Computed values

formula; case; method; remark; nickel 2p3/2 electron binding energy below the Fermi level after calibration against a single experimental peak [eV]
bare NiSi(010), in the setting Pnma, whose b is the shortest axis; "surface Ni atom (bonded to 4 Si, and to 2 C of the adsorbate; 0.2 Å above the adsorbate-free surface's top heavy atom) beside intact adsorbed pyridine, coverage 0.89 per nm²"; PBEsol ΔSCF on r²SCAN+rVV10 geometries; "its lab check passed, but had no case like this; the thin slab distorts; the surface is metastable, as it has a lower form; its calibration, in a metal, may not carry over"; 853.17